Simulation summary

According to r²SCAN ΔSCF, an O atom (of a hydroxyl; neighbours Zn at 1.97 Å (which has 4 O), In at 2.16 Å (3 O), In at 2.55 Å (6 O); H at 0.968 Å; 0.97 Å from the defect) at interstitial H (charge -1; as a hydroxyl; nearest metals Zn at 2.4 Å, In at 2.6 Å, In at 3.0 Å, Ga at 3.2 Å and Ga at 3.2 Å) in amorphous InGaZnO4 of low density (5.24 g/cm³) (remark: a learned potential made the glass; metals trap two of the electrons, and in HSE06 such forms are almost never as stable as charge +1; includes a lasting rearrangement of the glass; without the cell's charged background, about 0.2 eV higher per unit of positive charge) has an O 1s core-level shift (CLS) from the mean O binding energy in the pristine film of 1.48 eV.